{"compound": "ordered Sr0.5Ca0.5AuSb", "space_group": "Cm", "method": "DFT-PBEsol", "density of states within about 0.4 eV of the Fermi level [states/eV per atom]": 0.306, "highest zone-centre vibration of the computed cell [cm⁻¹]": 185.3}
{"compound": "Nb2WCN2", "space_group": "Pm", "method": "TM", "density of states within about 0.4 eV of the Fermi level [states/eV per atom]": 0.178}
{"compound": "Nb3Ge2Sn", "space_group": "P3m1", "method": "DFT-PBEsol", "density of states within about 0.4 eV of the Fermi level [states/eV per atom]": 0.862, "elastic constant C11 [GPa]": 110.4, "elastic constant C12 [GPa]": 115.2, "elastic constant C13 [GPa]": 70.56, "elastic constant C33 [GPa]": 122.6, "elastic constant C44 [GPa]": -5.61}
{"compound": "LuSc2S4", "space_group": "C2/m", "method": "DFT-r2SCAN", "density of states within about 0.4 eV of the Fermi level [states/eV per atom]": 0.309, "highest zone-centre vibration of the computed cell [cm⁻¹]": 352.1, "energy of mixing from Sc3S4 and Lu3S4 in the C2/m structure [meV/atom]": -1.860}
{"compound": "Ti3TaNb2Mn3Ru3", "space_group": "Cmm2", "method": "DFT-HSE06", "density of states within about 0.4 eV of the Fermi level [states/eV per atom]": 0.199, "energy of mixing from TiNbMnRu and TiTaMnRu in the P4mm structure [meV/atom]": 0.25}
{"compound": "WInO4", "space_group": "P2_1/c", "system": "-2.4% [100] uniaxial strain", "method": "DFT-PBEsol", "density of states within about 0.4 eV of the Fermi level [states/eV per atom]": 0.401, "energy relative to the unstrained cell [meV/atom]": 2.849, "uniaxial stress, positive in tension [GPa]": -3.086}
{"compound": "ordered LaSn0.25Ge0.75", "space_group": "Cm", "method": "LAK", "density of states within about 0.4 eV of the Fermi level [states/eV per atom]": 0.684}
{"compound": "ordered W0.5Mo0.5Si2C3", "space_group": "P3m1", "method": "BLYP", "density of states within about 0.4 eV of the Fermi level [states/eV per atom]": 0.324}
{"compound": "Sn3Pb3C4Ge2", "space_group": "Cm", "method": "DFT-r2SCAN", "density of states within about 0.4 eV of the Fermi level [states/eV per atom]": 0.124, "highest zone-centre vibration of the computed cell [cm⁻¹]": 556.5, "energy of mixing from Pb3C2Ge and Sn3C2Ge in the Imm2 structure [meV/atom]": 4.836}
{"compound": "inverse perovskite Ti3InC", "method": "DFT-r2SCAN", "density of states within about 0.4 eV of the Fermi level [states/eV per atom]": 0.697, "shear modulus (Hill average) [GPa]": 97.06, "Young's modulus (Hill average) [GPa]": 241.2, "elastic constant C11 [GPa]": 306.1, "elastic constant C12 [GPa]": 81.17, "elastic constant C44 [GPa]": 87.96}
{"compound": "NbW2Mo9", "space_group": "Immm", "method": "DFT-PBEsol", "density of states within about 0.4 eV of the Fermi level [states/eV per atom]": 0.581, "shear modulus (Hill average) [GPa]": 128.3, "Young's modulus (Hill average) [GPa]": 333.7, "highest zone-centre vibration of the computed cell [cm⁻¹]": 271.7, "energy of mixing from NbMo3 and WMo3 in the Immm structure [meV/atom]": -5.071, "Poisson's ratio (Hill average)": 0.301}
{"compound": "B2Al4N3As3", "space_group": "P3m1", "method": "vdW-DF2", "density of states within about 0.4 eV of the Fermi level [states/eV per atom]": 0.200}